compound; symmetry; case; functional; remark; result
unsaturated bond on a Ga atom bonded to three N atoms, close to the interface of SiO2 on the polar faces of Al0.25Ga0.75N; -; 0.6 Å into the Al0.25Ga0.75N from interface 1, the metal face, (0001), of Al0.25Ga0.75N against SiO2, total charge 0, reaction: among the atoms of Ga• + NH3, a step that breaks N-H and forms Ga-H; LC-ωPBE + transition-state theory with a kT/h prefactor; "one path at one site in one model; a more direct path may be much lower; not checked against measurements"; "base-10 logarithm of the zero-point-corrected forward rate in s⁻¹ at 125 °C -3.4; base-10 logarithm of the zero-point-corrected forward rate in s⁻¹ at 400 °C 3.5"
TaN; Fm-3m; substrate-free layer, 1.14 nm thick, parallel to the (111) plane, 9 atomic layers, both faces Ta-terminated; RPBE on rescaled r²SCAN geometries; -; electronic density of states at the Fermi energy, N(EF) 0.457 states/(eV atom)
GaInZnO4; R3m; Br incorporated on the O sublattice (Br_O), ordered model, (1 Ga + 3 Zn)-coordinated O site, charge +1; HSE06 (partly with r²SCAN force constants) + T-matrix; "not checked against measurements; the defect's scattering is probably a little low; a charged defect's resonance can depend on the cell's size; the real, disordered material conducts heat much less well"; ν_res, lowest resonant scattering frequency of phonons, sharp or broad, from phase shifts 2.1 THz
o-HfO2; Pca2_1; Si incorporated on the Hf sublattice (Si_Hf), charge -2, C1 symmetry, atom: the defect's Si, with 3 O as neighbours; RPBE at r²SCAN's lattice; -; largest wavenumber from the one-atom partial Hessian (rest of the lattice frozen) 394 cm^-1